Simulation summary

Crystal & System & Functional & Remark & Result \\
\hline
a-SiO$_2$ (1.4 free OH nm⁻²) & etch step (*O)2SiF2 + HCl(g) → (*O)SiClF2 + *OH (HCl breaking the Si-O back bond; once the site has reacted with 1 HF), Si site, starting coordination 2 F (1.58, 1.58 Å) + 2 O (1.59, 1.61 Å), rupture of the 1.59 Å bond, lateral cell area 1.45 nm² & HSE06-D3(BJ)//r2SCAN+rVV10 & r2SCAN+rVV10 missed its lab check on barriers; one patch of a glass that a learned potential made; one site of one small amorphous model; the surface is metastable, as it has a lower form & activation barrier (from the adsorbed state) 1.35 eV; transition-state energy (relative to the separated reactants) 0.97 eV; reverse barrier 0.77 eV; overall barrier (largest rise from any state to a later one) 1.35 eV \\
Ge(111) surface with each topmost Ge atom bonded to one H atom & etch step (*Ge)3Ge(NH2) + H2O(g) → (*Ge)2Ge(NH2)(OH) + *GeH (H2O breaking the Ge-Ge back bond), in-plane cell area of 1.25 nm² & RPBE//r2SCAN+rVV10 & r2SCAN+rVV10 missed its lab check on barriers & activation barrier (from the adsorbed state) 2.41 eV; transition-state energy (relative to the separated reactants) 2.31 eV; reverse barrier 1.03 eV \\